| compound | space group | case | theory | remark | result |
|---|---|---|---|---|---|
| Sr3MoO6 | C2/m | at 20 GPa | DFT-r2SCAN | - | theoretical electronic band gap 2.72 eV |
| hexagonal CuSi | P6<sub>3</sub>/mmc | - | DFT-r2SCAN | doubtful | N(E) within ~0.2 eV of E<sub>F</sub> 0.361 states/eV per atom |
| tetragonal TiMo<sub>5</sub>Al<sub>2</sub> | P-4m2 | - | SevenNet-l3i5 (machine-learned potential) | without LO-TO splitting | maximum zone-center phonon frequency (no LO-TO splitting) 352 cm⁻¹ |
| orthorhombic MnGaNO | Pca2<sub>1</sub> | - | PBE0 | not the ground state | theoretical electronic band gap 2.30 eV |
| triclinic C<sub>8</sub>H<sub>7</sub>BrS<sub>2</sub> | P-1 | - | HSE06+D3 | - | electron effective mass m* 2.80 m_e |
| cubic Kr (krypton) | Fm-3m | at 8 GPa | r2SCAN+D3(BJ) | doubtful | harmonic mean of the directional hole effective masses 0.960 m_e |
| Cs2CrClBr5 | I4mm | -1.2% biaxial strain in the (001) plane | PET-OMat-S (machine-learned potential) | - | strain energy E<sub>s</sub> 0.329 meV/atom; mean biaxial stress (tension positive) -0.129 GPa |
| cubic Cs<sub>2</sub>NaInCl<sub>6</sub> (cesium sodium indium chloride) | Fm-3m | - | DFT-r2SCAN | - | electron effective mass m* 0.47 m_e |